HSE06 predicts that the (010) surface of WPt2 in Immm (9.9 Å film) (remark: doubtful: it includes the strain energy of another functional's geometry) has a surface energy σ of 3.23 J/m2. HISS predicts that a (100)-oriented tetragonal Pt3YAs surface in I4mm (film 4.0 angstroms in thickness) has a workfunction of 4.03 eV. HISS gives a (100)-oriented tetragonal Zn2CdSSe2 surface in I-4m2 (film 4.0 angstroms in thickness) a calculated minimum vertical band gap of 3.394 eV. HSE06+D3(BJ) gives the point defect Br(S) (site 3 of 3) in orthorhombic MoWS3Se in Pmc21 (substituted fraction x = 1/12) (remark: doubtful: it includes the strain energy of another functional's geometry) a substitution energy of 1.90 eV. r2SCAN predicts that trigonal Al8LaMg3 in P3 has a DOS near E_F (about ±0.4 eV) of 0.393 states/eV per atom. TASK gives a (110)-oriented cubic CoMnNbHf surface in F-43m (film 8.7 angstroms in thickness) a workfunction of 3.96 eV. r2SCAN+SOC gives the point defect Nb(W)⁰ in orthorhombic Ru2W2NbTa3 in Pmm2 (32 atoms per supercell) a DOS near E_F (about ±0.4 eV) of 0.493 states/eV per atom. HSE06 gives the point defect C(B) in hexagonal Pt8CaSrB2 in P6/mmm (25% C-doped) a DOS near E_F (about ±0.4 eV) of 0.342 states/eV per atom. PBEsol gives Ni12CrGe5 in C2/m (close pair) a DOS near E_F (about ±0.4 eV) of 0.730 states/eV per atom, a spin polarization P close to the Fermi level of 20.45 %, a total magnetization of the cell of 5.814 μB, a largest local magnetic moment (spin contribution) of 2.232 μB and an E_int of the pair (< 0 for attraction) of -0.034 eV. MACE-MPA-0 (machine-learned potential) gives ScNbO4 in C2/c (remark: without LO-TO splitting) a highest optical phonon frequency at Γ of 778 1/cm. r2SCAN+D3(BJ) gives a free-standing 2D crystal of orthorhombic AuAsTe in Pca21 (2 monolayers) a calculated minimum vertical band gap of 0.722 eV. HSE06 gives V4AuSiC2 in P-6m2 a DOS near E_F (about ±0.2 eV) of 0.466 states/eV per atom. HSE03+SOC gives a (110)-oriented full-Heusler Pd2MgSb surface (film 11.4 angstroms in thickness) a workfunction of 4.31 eV. r2SCAN predicts that the point defect S(O) in infinite-layer CuCaO2 (substituted fraction x = 1/16) has a unit-cell parameter a of 3.890 angstrom, a cell length c of 3.214 angstrom, a doped-site bond distance d_avg, averaged over the 2 nearest neighbours of 2.091 angstrom and a relative change in volume per atom of 4.588 %. r2SCAN predicts that PbSe2 in Pa-3 has a cell volume per atom of 31.5 Å³ per atom. r2SCAN+rVV10 gives the point defect Ni(Ir) (site 2 of 3) in tetragonal Ir5Cr in P4/mmm (substituted fraction x = 1/45) a substitution energy of 0.04 eV.